Relaxed structures from a DFT study of the aqueous half-reaction [WO2F2(OH)(H2O)]⁻ + e⁻ ⇌ [WOF2(OH)3]²⁻

They can include metastable forms and fragments. Learned potentials proposed many of the starting structures.

A dissolved species (2 F, 3 H, 4 O and 1 W atoms, charge -2, doublet), relaxed in B3LYP-D4 in a continuum of water:
10
pbc="F F F"
W -0.15 -0.257 0.148
F -1.696 -0.181 1.46
F -0.848 1.662 -0.245
O 0.294 -1.885 0.634
O 1.058 0.723 1.456
O 1.222 0.062 -1.271
O -1.46 -0.773 -1.313
H 0.611 0.999 2.27
H 2.033 0.48 -0.943
H -1.063 -0.829 -2.195

A dissolved species with 12 outer waters (2 F, 27 H, 16 O and 1 W atoms, charge -2, doublet), relaxed in B3LYP-D4 in a continuum of water:
46
pbc="F F F"
W -0.027 -0.579 0.76
F -1.779 -0.383 1.749
F -0.782 1.272 -0.045
O 0.392 -2.062 1.556
O 0.961 0.708 1.965
O 1.539 -0.377 -0.488
O -1.097 -1.335 -0.784
H 0.461 1.197 2.652
H 2.263 0.155 -0.121
H -0.594 -1.649 -1.562
O -2.907 0.439 -1.774
H -2.297 -0.275 -1.458
H -2.522 1.216 -1.339
O 2.318 2.724 0.609
H 1.828 2.025 1.104
H 1.824 2.807 -0.234
O -2.088 -3.818 -3.173
H -2.445 -3.688 -2.268
H -1.281 -3.262 -3.192
O -1.689 3.198 1.542
H -1.366 4.03 1.165
H -1.355 2.495 0.932
O 0.616 2.802 -1.72
H 0.918 2.118 -2.352
H 0.03 2.288 -1.119
O 0.287 -2.298 -3.164
H 1.036 -2.627 -2.613
H 0.536 -1.368 -3.354
O 2.333 -2.836 -1.364
H 3.217 -2.763 -1.754
H 2.14 -1.937 -0.994
O 3.433 -0.105 2.688
H 2.523 0.205 2.441
H 4.009 0.643 2.475
O -2.908 -3.282 -0.502
H -3.778 -2.858 -0.468
H -2.258 -2.526 -0.527
O 1.267 0.363 -3.067
H 2.149 0.355 -3.468
H 1.409 0.086 -2.121
O -0.436 2.365 3.804
H -0.895 2.794 3.037
H 0.115 3.051 4.208
O -1.857 0.029 4.435
H -1.878 -0.215 3.486
H -1.365 0.875 4.42

A dissolved species with 12 outer waters (2 F, 27 H, 16 O and 1 W atoms, charge -2, doublet), relaxed in B3LYP-D4 in a continuum of water:
46
pbc="F F F"
W -0.007 0.793 0.444
F -1.326 0.397 1.919
F -1.068 2.553 0.3
O 0.85 -0.74 0.593
O 1.048 1.822 1.836
O 1.135 1.544 -1.047
O -1.403 0.135 -0.848
H 1.68 2.482 1.513
H 1.938 1.996 -0.741
H -1.544 0.636 -1.676
O -0.329 -0.684 -4.265
H -0.693 -1.322 -3.608
H 0.56 -0.477 -3.887
O 2.046 -0.228 -2.92
H 1.722 0.431 -2.255
H 2.038 -1.076 -2.429
O -1.129 -2.272 -2.074
H -0.222 -2.553 -1.837
H -1.257 -1.435 -1.553
O 2.175 -1.745 2.799
H 2.178 -0.921 3.335
H 1.743 -1.459 1.963
O -1.899 1.411 -3.416
H -1.29 0.731 -3.799
H -1.335 2.172 -3.14
O -0.386 3.43 -2.268
H 0.293 2.776 -1.967
H -0.924 3.496 -1.457
O 1.597 -2.503 -1.305
H 1.395 -1.94 -0.517
H 2.167 -3.218 -0.986
O -0.029 -2.773 4.173
H -0.202 -1.979 4.729
H 0.78 -2.519 3.668
O -0.382 -0.334 5.49
H 0.391 0.104 5.054
H -0.18 -0.318 6.437
O 1.755 0.687 4.11
H 2.413 1.241 4.555
H 1.5 1.177 3.27
O -2 -2.247 2.255
H -1.813 -1.3 2.093
H -1.322 -2.502 2.923
O -3.946 2.132 -5.08
H -3.543 2.513 -5.875
H -3.179 1.883 -4.506
